Q: What does r²SCAN+rVV10 give for the etch step (*O)2SiF2 + CF2(g) → (*O)SiF2-CF2-*O (CF2 inserting into the Si-O back bond; once the site has reacted with 1 HF) on a-SiO2 with 4.1 F atoms/nm² (starting coordination of one Si at the site: 2 F at 1.56, 1.57 Å + 2 O at 1.60, 1.60 Å, scissile bond 1.60 Å, A_cell = 1.45 nm²) (remark: one patch of a glass that a learned potential made; one site of one small amorphous model; the surface is metastable, as it has a lower form)?
A: The ZPE(TS) − ZPE(adsorbed reactant) is 0.04 eV, the zero-point correction to the barrier measured from the separated reactants is 0.07 eV, the change in zero-point energy upon adsorption, before reaction is 0.03 eV and the ΔZPE of reaction, from isolated reactants to product is 0.12 eV.

Q: What does r²SCAN+rVV10 give for the reaction O-H* + Nb(OEt)5 → O-Nb(OEt)4* + EtOH (first ligand exchange) on hydroxylated α-Al2O3 (0001) with a bridging OH density of 15.3 nm⁻² (cell area 1.37 nm²)?
A: The ΔE_ZPE for the forward barrier from the adsorbed state is -0.13 eV, the zero-point vibrational energy (ZPVE) correction to the transition state energy with respect to the isolated reactants is -0.15 eV, the ZPE contribution to the adsorption energy of the intact reactant is -0.01 eV and the vibrational zero-point energy of the separated products relative to the separated reactants is -0.03 eV.